Calculated properties

wurtzite cadmium selenide was studied in HSE06@PBE, where its calculated lowest direct bandgap equals 1.450 eV. When it is measured, the band gap is 1.8 eV (hexagonal).